* Hf2CoNi6, (001) film, about 12 Å thick (on the ordered crystal's own axes), with Ru for the outermost Ni: DFT-HSE06 density of states within about 0.2 eV of the Fermi level 0.598 states/eV per atom
* (110) V3PtN surface [C2/m, #12], film thickness 10.6 Å: BEEF-vdW density of states within about 0.2 eV of the Fermi level 0.907 states/eV per atom
* (10-11) TaNiSi surface [R-3m, #166], film thickness 9.9 Å: HSEsol density of states within about 0.2 eV of the Fermi level 0.477 states/eV per atom
* Hf4AuSnN2 [P-6m2, #187]: DFT-r2SCAN density of states within about 0.2 eV of the Fermi level 0.349 states/eV per atom
* MnCo2 [Cmcm, #63]: DFT-r2SCAN density of states within about 0.2 eV of the Fermi level 1.096 states/eV per atom
* Sr2Ga3 [Fdd2, #43]: DFT-PBEsol density of states within about 0.2 eV of the Fermi level 0.588 states/eV per atom, shear modulus (Hill average) 23.46 GPa, Young's modulus (Hill average) 58.98 GPa, Poisson's ratio (Hill average) 0.257, longitudinal speed of sound in a polycrystal 3.780 km/s, transverse speed of sound in a polycrystal 2.162 km/s
* (100) Pd5Te surface [Cmmm, #65], film thickness 8.1 Å: TM density of states within about 0.2 eV of the Fermi level 0.928 states/eV per atom
* (11-20) Ti2PtNiAl2 surface [P-6m2, #187], film thickness 6.5 Å: DFT-PBEsol density of states within about 0.2 eV of the Fermi level 1.138 states/eV per atom
* FeCo2B, (010)-oriented slab, ~10 Å thick, outermost Co replaced by Pd: DFT-PBEsol density of states within about 0.2 eV of the Fermi level 0.897 states/eV per atom, spin polarisation near the Fermi level -53.29 %, largest spin moment on one atom 2.332 μB
* SnGeSe4 [P2/m]: DFT (LDA) density of states within about 0.2 eV of the Fermi level 0.191 states/eV per atom
* (101) WPd5Cu4 surface [P4/mmm, #123], film thickness 11.0 Å: DFT-PBEsol density of states within about 0.2 eV of the Fermi level 0.696 states/eV per atom
* (101) La3ZnIn2 surface [P4/mmm, #123], film thickness 10.8 Å: r2SCAN+rVV10+SOC density of states within about 0.2 eV of the Fermi level 0.938 states/eV per atom
* (100) Y2Rh2Au surface [P4/mbm, #127], film thickness 3.6 Å: TM (remark: doubtful) density of states within about 0.2 eV of the Fermi level 0.655 states/eV per atom
* (11-20) Zr4InGeN2 surface [P-6m2, #187], film thickness 6.5 Å: DFT-HSE06 density of states within about 0.2 eV of the Fermi level 0.419 states/eV per atom
* SnTe2 [P-3m1]: optPBE-vdW density of states within about 0.2 eV of the Fermi level 0.626 states/eV per atom, mean Fermi velocity 8.241 10⁵ m/s
* Ta2Pt4Ni3, (001)-oriented slab, approximately 8 Å thick, indexed in the unit cell of the ordered structure: DFT-r2SCAN density of states within about 0.2 eV of the Fermi level 0.911 states/eV per atom
* (101) Mg5IrPd4 surface [P4/mmm, #123], film thickness 9.3 Å: DFT (LDA) density of states within about 0.2 eV of the Fermi level 0.406 states/eV per atom
* (0001) BaPb3 surface [R-3m, #166], film thickness 5.7 Å: HSE12s (remark: doubtful) density of states within about 0.2 eV of the Fermi level 0.472 states/eV per atom
* TaSeTe [P3m1, #156], 2D sheet, 2-layer: TM density of states within about 0.2 eV of the Fermi level 0.665 states/eV per atom
* Ti2C (dititanium carbide) [Pnma, #62], (100) surface plane, film thickness 9.9 Å: DFT-HSE06 density of states within about 0.2 eV of the Fermi level 0.635 states/eV per atom
* (001) Ru6Al5P surface [Immm, #71], film thickness 12.5 Å: DFT-PBEsol density of states within about 0.2 eV of the Fermi level 0.847 states/eV per atom
* (110) TiVO4 surface [Pmma, #51], film thickness 5.3 Å: DFT-PBEsol density of states within about 0.2 eV of the Fermi level 0.308 states/eV per atom, spin polarisation near the Fermi level 63.71 %, largest spin moment on one atom 1.115 μB
* ZrTiPdIn [P4mm], (110) surface, 12.8 Å film: r2SCAN+SOC density of states within about 0.2 eV of the Fermi level 0.915 states/eV per atom
* Sc5Sb4Te [I4/m, #87]: TASK density of states within about 0.2 eV of the Fermi level 0.244 states/eV per atom